Sc-Rh-Ga compound ScRhGa3 [No. 221], (211) surface plane / r²SCAN / surface energy σ 1.40 J/m²
chalcopyrite AlLiTe2 / r2SCAN+rVV10 / hydrostatic piezoelectric coefficient dh 0.0 pC/N / largest shear piezoelectric strain constant 5.81 pC/N / maximum thickness-shear mode (TSM) coupling k² 0.4 %